Calculated properties

formula & system & method & r(Cl-Ta) [Å] & interatomic distance of the Cl-Hf bond (adsorbate to substrate) [Å] & height above the topmost non-hydrogen atom of the adsorbate-free surface [Å] \\
\hline
clean ($\bar{1}$11) face of HfO$_2$ in the monoclinic phase & Cl atom (bonded to Ta, and to Hf of the surface; one of 2 alike) of intact adsorbed TaCl5, areal coverage of 0.76 per square nanometer & r2SCAN+rVV10 & 2.50 & 2.68 & 1.5 \\